Within optB88-vdW, a substitutional As impurity at the Sn site in tetragonal Sn2TiO4 (space group P42/mbc, No. 135) (1/8 substitution) (remark: doubtful) is found to have a total spin magnetic moment of the cell of 0.499 μB and a max. atomic spin moment ms of 0.128 μB.
Within LDA, a substitutional Sn impurity at the Ga site (site 2 of 2) in tetragonal Ga3BP4 (space group P-4m2, No. 115) (1/12 substitution) (remark: doubtful) is found to have a total spin magnetic moment of the cell of 0.123 μB and a max. atomic spin moment ms of 0.026 μB.
A neutral H monovacancy in trigonal RbGaPH (space group P3m1, No. 156) (36-atom host supercell) was studied in r²SCAN, where its total spin magnetic moment of the cell equals 1 μB and its max. atomic spin moment ms equals 0.157 μB.
Within r2SCAN+D3(BJ)-ATM, a substitutional Zr impurity at the Zn site in wurtzite ZnSe (space group P63mc, No. 186) (1/24 substitution) (remark: doubtful: the moment doesn't fit the electron count, so bands are partly filled on this k-mesh) is found to have a total spin magnetic moment of the cell of 1.794 μB and a max. atomic spin moment ms of 1.006 μB.
Within optB86b-vdW, a substitutional Re impurity at the Cu site in wurtzite-stannite MgCu2SiS4 (1/8 substitution) is found to have a total spin magnetic moment of the cell of 1.998 μB.
Cl substituting for Si in C40 CrSi2 (space group P6222) (1 in 18) was studied in LDA, where its total spin magnetic moment of the cell equals 0.941 μB and its max. atomic spin moment ms equals 0.518 μB.
In substituting for Ti in CdTiO3 (space group Pmc21) (1 in 8) was studied in GGA-PBEsol (remark: doubtful: the moment doesn't fit the electron count, so bands are partly filled on this k-mesh), where its total spin magnetic moment of the cell equals 0.888 μB and its max. atomic spin moment ms equals 0.078 μB.
Within vdW-DF2, a substitutional Ga impurity at the Ge site in orthorhombic Sr2GeO4 (space group Fddd, No. 70) (1/4 substitution) is found to have a total spin magnetic moment of the cell of 1 μB and a max. atomic spin moment ms of 0.145 μB.
A neutral O vacancy (site 4 of 4) in NaNpCO5 (space group Pmn21) (32-atom cell) was studied in MS1, where its total spin magnetic moment of the cell equals 8 μB and its max. atomic spin moment ms equals 2.048 μB.
Within r²SCAN, a substitutional Cr impurity at the Al site in B1 AlN (1/27 substitution) is found to have a total spin magnetic moment of the cell of 3 μB and a max. atomic spin moment ms of 2.534 μB.
Within r2SCAN+D3(BJ), a neutral H monovacancy (1-fold site) in tetragonal K2AlH5 (space group P4/mmm, No. 123) (32-atom host supercell) is found to have a total spin magnetic moment of the cell of 1 μB and a max. atomic spin moment ms of 0.037 μB.
Within AM05, a substitutional Hg impurity at the Al site in double perovskite Sr2AlNbO6 (1/4 substitution) (remark: doubtful) is found to have a total spin magnetic moment of the cell of 1 μB and a max. atomic spin moment ms of 0.237 μB.